HSE06 hybrid DFT predicts that a Re-for-Al substitution (Re_Al) in wurtzite aluminium nitride in P6₃mc (charge -1, spin 5/2, about C3v symmetry, nucleus: N with 4 Al at 1.89 to 1.90 Å, 3.26 Å from the atom with the most spin) has a ¹⁴N Fermi contact hyperfine constant of 1.73 MHz, a ¹⁴N anisotropic hyperfine constant b (A∥ = a + 2b) of 0.28 MHz, a ¹⁴N nuclear quadrupole coupling constant of -0.11 MHz, an asymmetry of the EFG tensor of 0.00, a N↑ − N↓ in the atom's Voronoi cell of 0.026 electrons and a s-projected spin magnetization within the atom's PAW sphere of 0.003 electrons.
PBEsol on HSE06 geometries gives Fe on Ga's site next to Mg on Ga's site in wurtzite GaN in P63mc (charge -1, spin 5/2, about Cs symmetry, nucleus: N with 3 Ga at 1.94 Å and 1 Fe at 1.98 Å, 1.98 Å from the atom with the most spin, mean of 2 alike) a ¹⁴N Fermi contact hyperfine constant of 4.33 MHz, a ¹⁴N anisotropic hyperfine constant b (A∥ = a + 2b) of 1.00 MHz, a ¹⁴N nuclear quadrupole coupling constant of -0.80 MHz and a N↑ − N↓ in the atom's Voronoi cell of 0.190 electrons.
r2SCAN on HSE06 geometries predicts that a Si-for-B substitution next to a Si-for-B substitution (Si_B–Si_B) in zincblende boron nitride (charge +1, spin 1/2, about C2v symmetry, nucleus: N with 4 B at 1.57 to 1.58 Å, 2.93 Å from the atom with the most spin) (remark: in a test radical the isotropic part was over 25% off the all-electron value) has a ¹⁴N Fermi contact hyperfine constant of 8.76 MHz and a ¹⁴N anisotropic hyperfine constant b (A∥ = a + 2b) of 0.83 MHz.